Calculated properties

Within DFT (r2SCAN), the (21-31) surface plane of TbIr3B2 (terbium iridium boride) (P6/mmm, no. 191) is found to have a surface energy per unit area of 2.15 J/m^2.

ThGeSe3(101) surface (P2_1/m, no. 11) was studied in r2SCAN+D4, where its surface energy per unit area equals 0.26 J/m^2.

Within DFT (r2SCAN), intermetallic La4Pd3Cu(110) surface (Pmm2, no. 25) is found to have a surface energy per unit area of 0.88 J/m^2.

Within DFT (r2SCAN), intermetallic HfPd(001) surface (Cmcm, no. 63) is found to have a surface energy per unit area of 1.96 J/m^2.

Within DFT (r2SCAN), the (01-15) surface of Hf4ReMnIr2 (R-3m) (no spin) is found to have a surface energy per unit area of 2.83 J/m^2.

Within r2SCAN+U, the (11-21) surface of WMoO6 (P3) (remark: may be polar) is found to have a surface energy per unit area of 0.82 J/m^2.

Within r2SCAN+rVV10, the (10-14) surface plane of BaPbTe2 (barium lead telluride) (R-3m, no. 166) is found to have a surface energy per unit area of 0.34 J/m^2.

The (010) surface of Mn2Co2Ni2SnGe (Pmmm) was studied in DFT (r2SCAN), where its surface energy per unit area equals 1.70 J/m^2.